Task: estimate the r²SCAN result for neutral antisite palladium on the titanium sublattice in cubic Ti₂MoPd [Fm-3m] (vs. pure elements, 32 atoms/cell).
Answer: defect formation energy 1.28 eV

Task: estimate the PBEsol+U result for substitutional nickel on the silicon site in orthorhombic Si₂CN₄ [Aea2] (25% Ni-doped) (remark: doubtful: the moment doesn't fit the electron count, so bands are partly filled on this k-mesh).
Answer: net spin moment of the cell 3.82 μB and largest spin moment on one atom 1.897 μB

Task: estimate the PBEsol+D3(BJ)+SOC result for the (100) surface of NaBaAgSnSe4 [I-4] (14.8 Å film).
Answer: surface energy 0.52 J/m2

Task: estimate the GGA-PBEsol result for a neutral B interstitial in CaPdGa2Ge [I4mm] (25-atom cell, from the pure elements).
Answer: defect formation energy 2.10 eV

Q: What does HSE give for monoclinic MgSbTe₂Br [C2/m]?
A: The mean distance from Sb to its 5 nearest neighbours is 3.057 Å.

Task: estimate the r²SCAN result for a (10-11) slab of rhombohedral Sn₄Bi₂P [R-3m] (slab thickness = 3.7 Å).
Answer: surface energy 0.46 J/m2

Q: What does DD-PBE0 give for a neutral vacant phosphorus site (site 2 of 8) in trigonal ordered Ga₀.₁₂₅Al₀.₈₇₅P [P3m1] (48 atoms per supercell) (remark: doubtful: the run may have ended in a false, metastable or unconverged electronic or spin state)?
A: The net spin moment of the cell is 0.500 μB and the largest spin moment on one atom is 0.102 μB.

Q: What does HSE give for a thin (010)-oriented layer of Li₂PbO₃ (thickness ~14 Å, Cr replacing the outermost Pb atoms)?
A: The theoretical smallest direct gap is 2.486 eV.

Task: estimate the HSE result for a (010) slab of orthorhombic Pd₂PtGe₂ [Cmc2₁] (slab thickness = 20.4 Å).
Answer: work function 4.56 eV

Task: estimate the r2SCAN+D3(BJ)-ATM result for a (100) slab of orthorhombic Mg₂Cd₂ZnS₅ [Imm2] (slab thickness = 6.0 Å).
Answer: electron affinity 3.59 eV

Task: estimate the r2SCAN+rVV10 result for neutral hydrogen at an interstitial site in rhombohedral GeSi₁₁ [R3] (48 atoms per supercell) (remark: doubtful: the moment doesn't fit the electron count, so bands are partly filled on this k-mesh).
Answer: net spin moment of the cell 0.592 μB and largest spin moment on one atom 0.030 μB

Task: estimate the optPBE-vdW result for Ta3Cr [P4/mmm].
Answer: density of states within about 0.4 eV of the Fermi level 1.216 states/eV per atom

Task: estimate the MACE-MPA-0 (machine-learned potential) result for substitutional thallium on the indium site in orthorhombic In₂GaAl₄P₇ [Imm2] (on 1 of 4 sublattice sites).
Answer: substitution energy 0.85 eV

Task: estimate the GGA-PBEsol result for a neutral Cr vacancy (site 1 of 4) in HfTa2Cr8Al [P3m1] (36-atom cell).
Answer: density of states within about 0.4 eV of the Fermi level 0.863 states/eV per atom

Q: What does HSE give for trigonal GaAl₃AsSb₃ [P3m1]?
A: The theoretical gap between filled and empty levels is 0.194 eV.

Q: What does r²SCAN give for orthorhombic TaWCo₆ [Pmm2]?
A: The density of states within about 0.4 eV of the Fermi level is 0.826 states/eV per atom, the spin polarisation near the Fermi level is -42.64 % and the largest spin moment on one atom is 1.297 μB.

Task: estimate the BEEF-vdW result for a (110) slab of tetragonal VSnO₄ [I4₁md] (slab thickness = 13.9 Å).
Answer: density of states within about 0.2 eV of the Fermi level 0.282 states/eV per atom, spin polarisation near the Fermi level 81.31 % and largest spin moment on one atom 1.207 μB

Q: What does EV93 give for a (11-20) slab of trigonal TlCrOsO₆ [P312] (slab thickness = 10.2 Å)?
A: The net moment is 0.22 μB/atom.

Task: estimate the PBEsol+D3 result for a neutral vacant arsenic site (site 1 of 6) in rhombohedral GaAl₆As₆Sb [R3m] (vs. pure elements, 42 atoms/cell) (remark: doubtful: it includes the strain energy of another functional's geometry).
Answer: defect formation energy 3.04 eV

Q: What does HSE give for neutral interstitial antimony in trigonal AuSnSb [P3m1] (27 atoms per supercell)?
A: The density of states within about 0.4 eV of the Fermi level is 0.404 states/eV per atom.

Q: What does GGA-PBEsol give for a (110) film of MgTiZn2 (about 9 Å thick, with Ag for the outermost Mg)?
A: The density of states within about 0.2 eV of the Fermi level is 0.748 states/eV per atom, the spin polarisation near the Fermi level is 14.90 % and the largest spin moment on one atom is 0.731 μB.

Task: estimate the AM05 result for a (010) slab of orthorhombic Ti₂Cu₃Al [Cmmm] (slab thickness = 6.3 Å).
Answer: density of states within about 0.2 eV of the Fermi level 1.075 states/eV per atom, spin polarisation near the Fermi level 2.90 % and largest spin moment on one atom 0.363 μB

Q: What does r²SCAN give for cubic YAgCuIn [F-43m]?
A: The lattice constant a is 6.789 Å.

Q: What does MACE-MPA-0 (machine-learned potential) give for monoclinic PdPtSe₄ [P2₁/c]?
A: The volume is 20.1 Å³/atom.